Computed values

Formula & Space group & Case & Method & Remark & Result \\
\hline
GePd$_2$Si & Pmc2$_1$, No. 26 & - & GGA-PBEsol & - & density of states within about 0.2 eV of the Fermi level 0.276 states/eV per atom \\
scandium niobium silicide (ScNbSi$_4$) & F222, No. 22 & - & PET-OMAD-S (machine-learned potential) & - & energy of formation -0.56 eV/atom \\
NaO$_2$STa & P4/mmm, No. 123 & - & GGA-PBEsol & - & volume 15.2 Å³/atom \\
barium bismuth niobium oxide (Ba$_2$BiNbO$_6$) & P4/mmm, No. 123 & same cell size and shape as Sr$_2$BiNbO$_6$ & GGA-PBE & - & density of states within about 0.2 eV of the Fermi level 0.126 states/eV per atom \\
SnPb3Br8 & P-6m2 & - & GLLB-SC & - & calculated smallest direct gap 4.177 eV \\
Pt$_3$S$_4$Se$_4$Zr & P2/m, No. 10 & - & HSE06 hybrid DFT & - & calculated band gap 0.59 eV \\
Nb4SSe7 & P3m1 & -3% biaxial strain in the (0001) plane & GFN1-xTB (tight binding) & - & density of states within about 0.4 eV of the Fermi level 1.051 states/eV per atom; energy relative to the unstrained cell 9.891 meV/atom; mean in-plane stress, positive in tension -3.369 GPa \\
lithium indium telluride & P$\bar{4}$m2, No. 115 & - & MS2 & - & mean electron mass 0.16 m_e \\
niobium vanadium oxide (NbV$_3$O$_8$) & P2/m, No. 10 & strained +1.2% in shear between [100] and [010] & GGA-PBEsol & - & density of states within about 0.4 eV of the Fermi level 0.495 states/eV per atom; spin polarisation near the Fermi level 82.55 %; largest spin moment on one atom 1.062 μB; energy relative to the unstrained cell 0.522 meV/atom; shear stress 1.369 GPa \\
lithium bismuthide & P6$_3$/mmc, No. 194 & - & mBJ & - & calculated smallest direct gap 1.653 eV \\
CoNiCu$_2$ intermetallic & Pmm2, No. 25 & - & EAM (force field) & - & volume 11.5 Å³/atom \\
SnSi3 & P-3m1 & -1.5% biaxial strain in the (10-10) plane & PET-OMat-S (machine-learned potential) & - & volume 23.4 Å³/atom \\
Ti2V2Si3Ge & Pmm2 & +1.5% uniaxial strain along [001] & GGA-PBEsol & - & longest distance from Ti to its first shell of neighbours 2.936 Å; mean transverse strain -0.599 % \\
GeO$_4$Si & I4$_1$md, No. 109 & - & SevenNet-l3i5 (machine-learned potential) & - & energy of formation -2.09 eV/atom \\
LaO$_6$SrTlW & F$\bar{4}$3m, No. 216 & - & GGA-PBE & - & hole mass (harmonic mean over directions) 0.985 m_e \\
AlBaHSi & P3m1, No. 156 & - & DFT-LDA & - & lowest optical phonon at the zone centre (negative if imaginary) 148.9 cm⁻¹ \\
yttrium scandium aluminum nitride (Y$_3$Sc$_2$AlN$_6$) & P3m1, No. 156 & - & PET-OMAD-S (machine-learned potential) & without LO-TO splitting & top optical phonon 636 cm-1 \\
HfMoTi2O8 & Pmmm & - & revTPSS & - & net moment 0.17 μB/atom \\
CHfMoN & R3m, No. 160 & - & MACE-MPA-0 (machine-learned potential) & - & lowest optical phonon at the zone centre (negative if imaginary) 72.36 cm⁻¹ \\
Bi$_2$GeSe$_2$Te$_2$ & - & 2D form & DFT-LDA & doubtful & electron affinity 5.55 eV \\
AuPt intermetallic & P4/mmm, No. 123 & - & SCAN & - & volume 15.9 Å³/atom \\
CaSb$_2$Si$_2$Zr & Imm2, No. 44 & - & GGA-PBE & - & density 4.919 g/cm³; mean distance to the nearest neighbour 2.759 Å; lattice constant a 3.725 Å; lattice constant b 3.753 Å; lattice constant c 20.82 Å; mean distance from the Sb site to its first shell of neighbours 2.706 Å \\
Fe$_2$PtCo intermetallic & Pmmm, No. 47 & - & EAM (force field) & - & volume 11.9 Å³/atom \\
CaAl2HfO6 & P4/mmm & - & MS2 & doubtful: it includes the strain energy of another functional's geometry & energy of formation -2.96 eV/atom \\